First-principles data

crystal & space group & case & method & remark & result \\
\hline
monoclinic Sr$_3$Mg$_2$Al$_4$ intermetallic & C2/m & - & optB88-vdW & doubtful: it includes the strain energy of another functional's geometry & ΔH$_f$ -0.26 eV atom⁻¹ \\
tetragonal MnGaAl$_2$ intermetallic & I4/mmm & (100) surface, 3.7 Å thick film & PBEsol+SOC & - & net magnetization 0.30 μ_B/atom \\
B$_4$CO$_4$ & - & (110)-cut slab, around 12 Å in thickness, indices relative to the ordered structure's axes, outermost O exchanged for S & hybrid DFT (HSE06) & - & electron affinity χ 3.65 eV \\
tantalum ditelluride (TaTe$_2$) & - & 2D slab & DFT (r2SCAN) & - & cell parameter a 3.710 Å; distance between the outermost atomic planes 3.616 Å \\
orthorhombic iridium palladium silicide IrPdSi$_2$(010) & Pmc2$_1$ & 12.1 Å thick film & DFT (r2SCAN) & doubtful & E$_{vac}$ − E$_F$ 4.31 eV \\
tetragonal Ir$_8$Cu intermetallic & I4/mmm & (110) surface, 11.4 Å thick film & HSEsol & doubtful: it includes the strain energy of another functional's geometry & surface energy 3.52 J/m² \\
hexagonal BaPd$_2$Al$_9$ intermetallic & P6/mmm & substitutional Pt impurity at the Pd site (Pt$_{\mathrm{Pd}}$), substituted fraction x = 1/4 & DFT-LDA & doubtful: it includes the strain energy of another functional's geometry & substitutional energy -0.62 eV \\
Pt2Sn3 & P63/mmc & - & WC & - & mean density of states in a window of roughly ±0.4 eV centred on E$_F$ 0.337 states/eV per atom \\
hexagonal tungsten tetraboride (WB$_4$) & P6$_3$/mmc & - & DFT-LDA & - & mean density of states in a window of roughly ±0.4 eV centred on E$_F$ 0.105 states/eV per atom \\
RuInO4 & P2/c & - & DFT (r2SCAN) & not the ground state & maximum spin magnetic moment on a single atom 1.669 Bohr magnetons \\
tetragonal Pt$_8$Ni intermetallic & I4/mmm & (100) surface, 16.5 Å thick film & DFT (PBEsol) & - & E$_{vac}$ − E$_F$ 5.33 eV \\
monoclinic Si$_2$CGe(010) & Cm & 6.6 Å thick film & DFT (r2SCAN) & - & electron affinity χ 4.44 eV \\
tetragonal TiPt$_6$In intermetallic & P4/mmm & neutral In vacancy (V$_{\mathrm{In}}$), simulation box of 32 atoms & DFT (r2SCAN) & - & mean outward relaxation of the nearest neighbours around the defect -0.054 Å; maximum host-atom displacement 0.063 Å \\
pyrite-type palladium pernitride & Pa$\bar{3}$ & - & DFT (r2SCAN) & - & cell parameter a 5.055 Å \\
trigonal ordered Ba$_{0.5}$Sr$_{0.5}$AgSb & P$\bar{3}$m1 & neutral Ag vacancy (V$_{\mathrm{Ag}}$), 24-atom cell, μ$_i$ = μ$_i$(pure element) & MS0 & doubtful: it includes the strain energy of another functional's geometry & formation energy 0.75 eV \\
tetragonal Ti$_4$Ag$_7$Au intermetallic & I4mm & - & DFT (r2SCAN) & - & ΔH$_f$ -0.05 eV atom⁻¹ \\
Ru-Ir-Ni-Al compound Ru₄IrNiAl₄ & P4mm, tetragonal & (110) facet, 8.3 Å thin film & hybrid DFT (HSE06) & - & calculated E$_g$ 0.00 eV \\
cubic MgZrRuRh intermetallic & F$\bar{4}$3m & (110) surface, 4.5 Å thick film & DFT (PBEsol) & - & calculated E$_g$ 0.00 eV \\
Ni6In2N & P4/mmm & neutral H interstitial, 36-atom cell, from the pure elements & DFT (PBEsol) & - & formation energy -0.64 eV \\
rhombohedral lithium iridium lead oxide LiIrPb$_2$O$_6$ & R3 & substitutional Ga impurity at the Pb site (Ga$_{\mathrm{Pb}}$) (site 2 of 2), substituted fraction x = 1/8 & vdW-DF3-opt1 & doubtful: it includes the strain energy of another functional's geometry & substitutional energy -0.67 eV \\
rhombohedral strontium hafnate (SrHfO$_3$) & R$\bar{3}$c & - & DFT (r2SCAN) & - & cell parameter a 5.801 Å; lattice constant c 14.10 Å \\
orthorhombic Ga$_5$N$_2$P$_3$(100) & Imm2 & 3.6 Å thick film & DFT (PBEsol) & - & IP 5.80 eV \\
orthorhombic ordered Zr$_{0.5}$Ti$_{2.5}$GaC & Amm2 & - & DFT (r2SCAN) & - & average distance between Zr and its 2 nearest neighbours 2.291 Å \\
monoclinic ordered Mg$_{0.5}$Cd$_{0.5}$S$_{0.5}$Se$_{0.5}$(010) & Pm & 14.6 Å thick film & hybrid DFT (HSE06) & - & electron affinity χ 3.71 eV \\